Calculated properties

crystal  space group  theory  result
Na6Mn2Cl11  P-1, #2  r²SCAN+U  mass per unit volume 2.33 g/cm3; formation energy ΔE_cp relative to the most competing phases 34 meV atom⁻¹; density of states at the Fermi energy 0.51 per eV per atom
MnFe4F15  C2, #5  r²SCAN+U  formation energy from the elements -2.7 eV/atom